Calculated properties

CaLa₂Ni₂ in P4/mbm; r2SCAN (remark: elastically unstable); elastic modulus c11 24.7 GPa; elastic modulus c12 66.5 GPa; elastic modulus c13 36.1 GPa; elastic modulus c33 60.0 GPa; elastic modulus c44 10.2 GPa; elastic modulus c66 8.6 GPa
Ni₅AlSi in P4/mmm; r2SCAN; width of the hyperbolic region 0.00 eV; mean imaginary dielectric constant ε₂ due to interband transitions at wavelengths of 800 to 2500 nm 46
C₇H₅CuN₃O₂ in Pnma; r²SCAN+rVV10; magnetic moment at the Cu site 0.63 Bohr magnetons; magnetic moment at the O site 0.06 Bohr magnetons
C₁₀H₁₃N₃O₃ in P2₁; r²SCAN+rVV10 shifted to the HSE06 gap; n (λ = 589 nm, E at 42° to a) 1.75; refractive index along the b axis at 589 nm 1.95; index of refraction at 589 nm for light polarized 36° from the c-axis 2.88
Sr₃CaBi₂ in Ibam; r²SCAN+rVV10 shifted to the HSE06 gap; static refractive index n(0) 3.51; optical dielectric constant 12.3; refractive index at a wavelength of 589 nm 3.02; optical birefringence (λ → ∞) 0.165; Δn(589 nm) 0.154; direct absorption edge (α = 1 μm⁻¹) 0.85 eV
Ag2PdIrF8 in P-1, 193Ir Mössbauer spectrum; r2SCAN; Ir isomer shift relative to Ir metal -1.89 mm/s
PtSn₂Bi₂Se₂ in C2/m; r²SCAN+rVV10; elastic modulus c11 89.1 GPa; elastic modulus c12 22.8 GPa; elastic modulus c13 23.8 GPa; elastic modulus c22 55.1 GPa; elastic modulus c23 23.7 GPa; elastic modulus c33 43.4 GPa
Ba₃SrTa₂O₉ in P6₃/mmc; r2SCAN; electron effective mass m* 1.60 m₀
Na₂Cr(CO₃)(PO₄) in P2₁/m; r²SCAN+U; formation energy -2.26 eV per atom
La3Au4Ga7 in C2/m; r2SCAN; reflectivity for light of wavelength 450 nm 57 %; reflectivity for light of wavelength 550 nm 61 %; reflectivity for light of wavelength 633 nm 65 %; reflectivity for light of wavelength 650 nm 66 %
ScAu8 in I4/mmm; r2SCAN; V/N 17.8 Å³/atom
C₂₃H₁₆O in P-1; r²SCAN+rVV10; electron effective mass m* 26.00 m₀
Zr2Fe2Ir2GaAl in P-4m2; r2SCAN; ρλ along the worst axis 28.6 ×10⁻¹⁶ Ω m²
Sc3Zr5N8 in R-3m; r2SCAN (remark: metallic, and in good metals electrons carry most of the heat); electron thermal conductivity k_e at room temperature (WF law) 45 W/(m·K); Pugh's ratio B/G 1.41; speed of sound (longitudinal) 8.76 km/s; transverse speed of sound 5.29 km/s; average sound speed v_avg 5.85 km/s; Debye temperature 765 K; κ_L,min 2.1 W/(m·K)
CoNi₂InC in P4/mmm; r2SCAN; magnetization 0.29 T; spin polarization ratio at the Fermi level -8 %
EuAl₂Si₂O₈ in P-3c1; HSE06; theoretical band gap 2.97 eV